Computed values

[DFT-r2SCAN] BaLa2O14Te5 [C2/c, #15], 300 K: lattice thermal conductivity within one 100 nm grain (a) = 0.77 W/(m K), lattice thermal conductivity within one 100 nm grain (b) = 0.84 W/(m K), lattice thermal conductivity within one 100 nm grain (c) = 1.1 W/(m K)
[r2SCAN+rVV10] Ba3Se7Th [Imm2, #44], 300 K: lattice thermal conductivity within one 100 nm grain (a) = 1.3 W/(m K), lattice thermal conductivity within one 100 nm grain (b) = 1.1 W/(m K), lattice thermal conductivity within one 100 nm grain (c) = 0.93 W/(m K)
[DFT-r2SCAN] open-framework Si (Si24), 600 K: lattice thermal conductivity within one 100 nm grain (a) = 20 W/(m K), lattice thermal conductivity within one 100 nm grain (b) = 8.3 W/(m K), lattice thermal conductivity within one 100 nm grain (c) = 11 W/(m K)
[DFT-r2SCAN] Fe3Ge2V2 [R3m, #160], 600 K: lattice thermal conductivity within one 100 nm grain (a) = 7.0 W/(m K), lattice thermal conductivity within one 100 nm grain (b) = 7.0 W/(m K), lattice thermal conductivity within one 100 nm grain (c) = 6.2 W/(m K)
[r2SCAN+rVV10] Sr4TeS3 [R-3m], at 300 K: lattice thermal conductivity within one 100 nm grain (a) = 3.5 W/(m K), lattice thermal conductivity within one 100 nm grain (b) = 3.5 W/(m K), lattice thermal conductivity within one 100 nm grain (c) = 2.8 W/(m K)
[r2SCAN+U] Mg2O8V3 [C2/m, #12], 600 K: lattice thermal conductivity within one 100 nm grain (a) = 2.5 W/(m K), lattice thermal conductivity within one 100 nm grain (b) = 3.0 W/(m K), lattice thermal conductivity within one 100 nm grain (c) = 3.9 W/(m K)
[DFT-r2SCAN] CoNi7Si8 [P-1, #2], 600 K (remark: metallic, and in good metals electrons carry most of the heat; the lattice part leaves out scattering by electrons, so may be too high): lattice thermal conductivity within one 100 nm grain (a) = 4.1 W/(m K), lattice thermal conductivity within one 100 nm grain (b) = 4.1 W/(m K), lattice thermal conductivity within one 100 nm grain (c) = 3.9 W/(m K)
[r2SCAN+rVV10] KGdS2 [R-3m], at 600 K: lattice thermal conductivity within one 100 nm grain (a) = 2.4 W/(m K), lattice thermal conductivity within one 100 nm grain (b) = 2.4 W/(m K), lattice thermal conductivity within one 100 nm grain (c) = 0.92 W/(m K)
[r2SCAN+U] Ba4CeMn3O12 [R-3m], at 300 K: lattice thermal conductivity within one 100 nm grain (a) = 2.4 W/(m K), lattice thermal conductivity within one 100 nm grain (b) = 2.4 W/(m K), lattice thermal conductivity within one 100 nm grain (c) = 2.4 W/(m K)
[r2SCAN+U] As2BaCo2O8 [R-3, #148], 600 K: lattice thermal conductivity within one 100 nm grain (a) = 1.8 W/(m K), lattice thermal conductivity within one 100 nm grain (b) = 1.8 W/(m K), lattice thermal conductivity within one 100 nm grain (c) = 0.92 W/(m K)
[DFT-r2SCAN] BaCl2Hg2O2 [P4/mbm, #127], 300 K: lattice thermal conductivity within one 100 nm grain (a) = 0.85 W/(m K), lattice thermal conductivity within one 100 nm grain (b) = 0.85 W/(m K), lattice thermal conductivity within one 100 nm grain (c) = 0.90 W/(m K)
[DFT-r2SCAN] FNbO3Zn [C2/m, #12], 300 K: lattice thermal conductivity within one 100 nm grain (a) = 2.5 W/(m K), lattice thermal conductivity within one 100 nm grain (b) = 5.0 W/(m K), lattice thermal conductivity within one 100 nm grain (c) = 4.0 W/(m K)